First-principles data

compound  space group  theory  theoretical band gap [eV]  experiment
Li2UPuF8  I-4  HSE06  1.6  -
Zn2Ni9O13  C2/m  HSE06  0.0  -
Zr6Co5Ir  Cmmm  r2SCAN  0.0  -
RbBeCrS3  Cmcm  HSE06  2.4  -
C8H20N2O4  P-1  HSE06  5.5  -
CePd2Zn3  P6/mmm  r2SCAN  0.0  -
RbMgVI6  C2  HSE06  1.9  -
AuSbSe  Pmn21  HSE06  0.0  -
ZnSnF4  C2/c  r2SCAN  3.5  -
CuMnTaO6  P4_2nm  HSE06  1.9  -
thallium arsenic selenide (Tl3AsSe3)  R3m  HSE06  1.0  band gap 1.3 eV
Ag5Br4F  R3m  HSE06  1.2  -